Q: What does r²SCAN on r²SCAN+rVV10 geometries give for a surface Co atom (bonded to 9 Co, and to B of the adsorbate; level with the adsorbate-free surface's top heavy atom) beside the adsorbed product of the step B2H6 → H* + B2H5* (B2H6 dissociates at its B-H bond) on clean Co(0001) surface (adsorbate coverage of 1.19 per nm²) (remark: the product may have lower forms)?
A: The Bader charge on Co in the ground state is 0.01 e, the atoms-in-molecules (AIM) charge on Co with the core vacancy present and its charge counted is -0.09 e, the Co local magnetic moment (spin part, ground state) is 1.73 μ_B and the spin moment on the cobalt atom in the core-hole final state is 0.44 μ_B.

Task: estimate the RPBE//r²SCAN+rVV10 result for the removal of one surface atom as AsBr3(g) on initially clean GaAs(110) with 2.2 adsorbed HBr molecules per nm² (A = 1.35 nm² per surface cell) (remark: not checked against measurements; an upper bound).
Answer: E$_{rem}$, lowest value among the sites found, any ligands sourced from the surface 3.79 eV

Q: What does r²SCAN+rVV10 on rev-vdW-DF2 geometries give for an ordered monolayer of the phosphonic acid C4H11O3P (R-PO(OH)2 → RPO3H* + ½ H2, R = butyl) on bare Pd(111) surface (remark: this kind of calculation missed its lab check; r2SCAN+rVV10's magnetism here may be an artefact)?
A: The coverage Γ of lowest E per molecule (tested at 3.81, 4.36 and 5.09) is 3.81 molecules/nm².

Q: What does HSE06-D3(BJ)//r²SCAN+rVV10 give for the reaction Al* + F* + H2O(g) → Al(OH)* + HF(g) at a top Al atom (originally bonded to 6 F) on α-AlF3(01-12) at its sixfold site (1.92 nm² cell) (remark: not checked against measurements)?
A: The ligand-uptake reaction energy is 0.06 eV.